Calculated properties

- V_O defect in the interface region of a-HfO2 on a-InGaZnO4, 0.5 Å into the amorphous InGaZnO4 from interface 2, total charge +2, reaction: H in the O vacancy + H on a nearby anion → the vacancy + H2: HSE06 + transition-state theory with a kT/h prefactor (remark: one path at one site in one model; not checked against measurements) log10(k_reverse [s⁻¹]) at 125 °C, incl. ZPE 10.5, log10(k_reverse [s⁻¹]) at 400 °C, incl. ZPE 11.7
- V_O defect in the interface region of a-Al2O3 on a-InGaZnO4, 1.4 Å into the amorphous Al2O3 from interface 2, total charge +2, reaction: H in the O vacancy + H on a nearby anion → the vacancy + H2: HSE06 + transition-state theory with a kT/h prefactor (remark: one path at one site in one model; the end differs between HSE06 and r2SCAN; not checked against measurements) log10(k_reverse [s⁻¹]) at 125 °C, incl. ZPE 6.0, log10(k_reverse [s⁻¹]) at 400 °C, incl. ZPE 9.1